At the optB88-vdW//rev-vdW-DF2 level, decomposition of adsorbed OCCHCO to adsorbed CHCO and adsorbed CO on the Ru(10-11) surface (remark: the same calculation in rev-vdW-DF2 missed its lab check) shows an activation barrier from the adsorbed reactant of 0.92 eV.

At the HSE06 level, a defect pair of a Ti-for-Hf substitution and a F-for-O substitution in monoclinic hafnium(IV) oxide (most stable geometry for each charge state) (remark: not checked against measurements) shows a transition level above valence band (0/-1) of 4.92 eV, a pressure coefficient of the transition level's height above the valence band (0/-1) of 29 meV/GPa and a pressure coefficient of the transition level's depth below the conduction band (0/-1) of -28 meV/GPa.

According to r2SCAN+rVV10, a free-standing (101) film of 2 cation layers cut from tetragonal (P42/nmc) Hf0.5Zr0.5O2 (indexed on a 3.6 × 3.6 × 5.2 Å cell, Hf and Zr in alternate planes, with 4 H2O taken up on each face per 45 Å² cell) (remark: the same calculation in HSE06 missed its lab check; sensitive to the arrangement of H; the k-mesh can miss a band edge) has an ionisation energy (from the bulk band edge, mean of both faces) of 5.97 eV.

At the r2SCAN+rVV10 level, vacancy-compensated Gd-doped Pca2₁ Hf<sub>0.5</sub>Zr<sub>0.5</sub>O<sub>2</sub>, Gd on 6.25% of cation sites and vacancies on 1.56% of O sites ((111) film with ε<sub>xx</sub> = ε<sub>yy</sub> = +3% in the film plane, one quasirandom Hf<sub>15</sub>Zr<sub>15</sub>Gd<sub>2</sub>O<sub>63</sub> supercell, monodomain, index 1 for the long axis, index 3 for the polarization direction relative to fluorite) (remark: not checked against measurements) shows an elastic constant C44 of 73 GPa, an elastic constant C55 of 32 GPa and an elastic constant C66 of 74 GPa.

At the ωB97M-V/SMD//B3LYP-D4 level, the wet-chemical oxidation of SiGe by aqueous peracetic acid as modeled at the Si-H bond of the Si(GeH<sub>3</sub>)<sub>2</sub>(OH)-H cluster (extra explicit H2O: 3, etchant: 1 M, path: alternative to the lowest found, mechanism: one-step oxidation) (remark: this method missed its lab check; probably too high, as this functional overestimates saddles with a long O-O bond) shows a Gibbs energy barrier at 25 °C (largest rise from the reactants or any minimum reached first) of 128.0 kJ/mol.

At the r2SCAN+rVV10 level, the reaction [C2F3O2]* + Mo(CO)6 → [C2F3O2]Mo(CO)5* + CO at a full inhibitor layer of CF3COOH (bound by CF3COOH + NH2* → C2O2F3* + NH3; 3.4 per nm²), less one molecule per cell, on a-Si<sub>3</sub>N<sub>4</sub> surface bearing 4.3 NH<sub>2</sub> groups and 4.3 NH groups per nm² (1.16 nm² periodic slab model) (remark: one patch of a glass that a learned potential made; the slab has a lower form) shows a Bader charge of the reacting O atom at the transition state of -1.21 e, a Bader charge of the reacting Mo atom at the transition state of 1.45 e and a Bader charge of the reacting C atom at the transition state of 1.15 e.

At the PBE0-D3(BJ)//ωB97X-D3(BJ) level, the gas-phase dissociative ionization e⁻ + SiH(NHMe) → Si(NHMe)⁺ + H + 2 e⁻ (remark: not checked against measurements) shows a thermochemical threshold energy at 0 K of 9.82 eV.

According to r2SCAN+rVV10, one N2 molecule in SiN:H (amorphous, H content 20 at.%, model Si<sub>44</sub>N<sub>62</sub>H<sub>26</sub>) (single-cell bottleneck, ring: 6 Si + 6 N, centre to nearest atom of unperturbed glass: 1.52 Å, shortest contact: N–H 2.03 Å) (remark: not checked against measurements; the glass is a bond-switching model; for the intact gas, which may also react with the glass) has a barrier to permeation (highest point of the easiest path through the glass, relative to the free gas) of 3.24 eV, a barrier to diffusion (highest point of the easiest path through the glass, relative to the lowest site) of 2.94 eV and a zero-point correction to the barrier to permeation of 0.07 eV.

According to LAK on r2SCAN geometries, a Zn atom (bonded to 4 O; 3.85 Å from the defect) at interstitial H (charge -1; as a hydroxyl; nearest metals In at 2.5 Å, In at 2.6 Å, In at 2.6 Å, In at 2.7 Å and Zn at 3.4 Å) in amorphous In-Ga-Zn oxide (In:Ga:Zn = 5:1:3) (remark: such values missed their lab check; a learned potential made the glass; it may ionize in a larger cell; metals trap two of the electrons, and in HSE06 such forms are almost never as stable as charge +1; includes a lasting rearrangement of the glass) has a quadrupole coupling C_Q of ⁶⁷Zn of -21.9 MHz.

At the r2SCAN+rVV10 level, the reaction Hf-O + HF → Hf-F + H-O of one molecule with one Hf-O bond in a-Hf<sub>2</sub>Si<sub>2</sub>O<sub>5</sub>N<sub>2</sub> (molecule-free starting geometry, one bond chosen for a low-lying saddle point: length 2.02 Å, target Hf attached to 6 O, departing O attached to 2 Hf at 104° relative to the bond) (remark: a learned potential made the glass) shows a Bader charge of the attacked Hf of 2.64 e and a Bader charge of the leaving O of -1.22 e.

At the r2SCAN level, a Ga atom (bonded to 4 O; 3.73 Å from the defect) at interstitial H (charge -1; as H on metal; nearest metals Ga at 1.6 Å, In at 1.8 Å, Ga at 3.3 Å, In at 3.3 Å and In at 3.5 Å) in amorphous In-Ga oxide (In:Ga = 1:1) (remark: not checked against measurements; a learned potential made the glass; usually not the lowest form at this charge; includes a lasting rearrangement of the glass; without the cell's charged background, about 0.2 eV higher per unit of positive charge; with the core hole its sign may differ) shows an initial-state Ga 1s binding-energy shift (relative to its element's mean in the defect-free film) of -0.44 eV and an initial-state Ga 1s binding-energy shift (relative to the same atom without the defect) of -0.11 eV.

According to r2SCAN-D4//ωB97X-D3(BJ), the gas-phase ion-pair formation e⁻ + IrCp(C2H4) → IrCp⁻ + C2H4⁺ + e⁻ (remark: not checked against measurements) has a thermochemical threshold energy at 0 K of 11.95 eV.

At the PBE0-D3(BJ)//ωB97X-D3(BJ) level, dissociative electron attachment to gas-phase PH<sub>2</sub>(SH) producing PH<sub>2</sub>⁻ and SH (remark: not checked against measurements) shows a thermochemical threshold energy at 0 K of 1.66 eV.

At the PBEsol on HSE06 geometries level, O on C's site next to interstitial O in 4H-SiC (P63mc) (4H polytype, charge +1, spin 1/2, on the hexagonal site of C, about Cs symmetry, nucleus: Si with 4 C at 1.86 to 1.89 Å, 2.97 Å from the atom with the most spin, mean of 2 alike) (remark: this charge is never the stable one) shows a net spin on the atom (in its Voronoi cell) of 0.018 electrons.

According to harmonic transition-state theory on rev-vdW-DF2, the elementary step CH<sub>3</sub>CHCHN(CH<sub>2</sub>)CH<sub>2</sub>* + * → CH<sub>2</sub>CHCHN(CH<sub>2</sub>)CH<sub>2</sub>* + H* on NiSi<sub>2</sub>(111) with Si termination (remark: this method missed its lab check on barriers) has a log10 of the forward rate constant in s⁻¹ (200 °C) of 1.5, a log10 of the forward rate constant in s⁻¹ (300 °C) of 3.6, a log10 of the forward rate constant in s⁻¹ (400 °C) of 5.0 and a log10 of the backward rate constant in s⁻¹ (300 °C, per site at unit coverages) of 8.4.

According to HSE06 on r2SCAN geometries, an O atom (bonded to 2 Ga and 2 Zn at 1.87 to 2.20 Å) in low-density amorphous InGaZnO<sub>4</sub> (5.53 g/cm³) (pristine structure from quench run 2) (remark: such values missed their lab check; a learned potential made the glass; the sign means little, as η is near 1) has a quadrupole coupling C_Q of ¹⁷O of -2.94 MHz.

At the r2SCAN with semicore states level, an O atom (bonded to 1 In and 3 Zn at 1.93 to 2.27 Å) in a-In-Zn-O (cation ratio In:Zn = 1:2) (pristine structure from quench run 2) (remark: such values missed their lab check; a learned potential made the glass) shows a quadrupole coupling C_Q of ¹⁷O of 2.21 MHz.

At the HSE06 on r2SCAN geometries level, a Ga atom (bonded to 4 O; 3.40 Å from the defect) at interstitial H (charge +1; as a hydroxyl; nearest metals Zn at 2.5 Å, Zn at 2.6 Å, In at 2.6 Å, In at 2.6 Å and In at 2.8 Å) in amorphous 5:1:6 indium-gallium-zinc oxide (remark: such values missed their lab check; a learned potential made the glass) shows a quadrupole coupling C_Q of ⁷¹Ga of 23.9 MHz.

According to ωB97M-V/SMD//B3LYP-D4, the aqueous cleavage of the Ga-O bond of Ga(OH)2(H2O)-OGa(OH)2(H2O) (a cluster model of Ga2O3) by HF2⁻ with NH4⁺ (3 further explicit waters, etchant at 1 mol/L, its parts already together, a path on which the metal first binds the new group) (remark: this method missed its lab check; the change with temperature is unreliable; the metal has fewer neighbors than in many solids, so may react far more easily than its film; the metal may hold too few waters; ωB97M-V's barriers on metals are below measured ones; forms with a further bridge, which can be much lower, were left out) has a Gibbs energy barrier at 80 °C (largest rise from the reactants or any minimum reached first) of 31.6 kJ/mol and a log10 of the Eyring rate per bond in s⁻¹ (80 °C, 1 mol/L of preassociated etchant) of 8.2.

At the RPBE//rev-vdW-DF2 level, the reaction N2H4* → NH2NH* + H* on Rh(111) precovered with 2.0 CH2CHCH2 per nm² (1.01 nm² cell) (remark: not checked against measurements) shows a reaction energy (each species adsorbed separately) of -0.14 eV.

According to a collision-limit estimate on CCSD(T)//PBE0-D3(BJ), the gas-phase reaction BiMe2(NHMe) → BiMe2 + NHMe (remark: not checked against measurements) has a log10 of an upper bound on the high-pressure rate constant in s⁻¹ (200 °C) of -4.1, a log10 of an upper bound on the high-pressure rate constant in s⁻¹ (300 °C) of -0.2 and a log10 of an upper bound on the high-pressure rate constant in s⁻¹ (400 °C) of 2.6.

According to DD-PBE0 on HSE06 geometries, the C interstitial in quartz (silicon(IV) oxide) (P3<sub>2</sub>21, No. 154) (charge +1, spin 1/2, about C1 symmetry, nucleus: O with 2 Si at 1.58 to 1.64 Å, 3.03 Å from the atom with the most spin) (remark: a lower, rearranged state exists) has an isotropic ¹⁷O hyperfine coupling a of -10.4 MHz, an axial ¹⁷O hyperfine coupling b (A∥ = a + 2b) of -3.74 MHz, a quadrupole coupling eQVzz/h of ¹⁷O of -5.55 MHz and a net spin on the atom (in its Voronoi cell) of 0.018 electrons.

According to LDA, perovskite SrTiO3 with 1 Cd for Sr in 4 formula units (stress-free, space group Amm2, pseudocubic axes a ≤ b ≤ c, single domain at 0 K and fixed strain) (remark: the same calculation in r2SCAN+rVV10 missed its lab check; functionals disagree over twofold along one direction; functionals disagree on how polar it is; the cell is polar, so this may be a frozen ferroelectric's response; omits the quantum motion that keeps real SrTiO3 non-polar) has a lowest principal static permittivity of 126, a middle principal static permittivity of 433 and a highest principal static permittivity of 640.

According to PBE0-D3(BJ)/SMD//B3LYP-D4, the splitting of GeH<sub>3</sub>-OH at its Ge-O bond by HCl with water as the solvent (associative route in 1 M pre-associated etchant with 3 extra explicit solvent waters) (remark: this method missed its lab check; the change with temperature is unreliable) has a log10 of the Eyring rate per bond in s⁻¹ (80 °C, 1 mol/L of preassociated etchant) of 7.8.